Simulation summary

When an Al monovacancy in cubic aluminum arsenide (total magnetic moment 1 μB for q = -2 and 0 μB for q = -3) is calculated with HISS (remark: this method missed its lab check), the (-2/-3) CTL above the VBM is 1.63 eV and the (-2/-3) CTL below the CBM is 0.75 eV.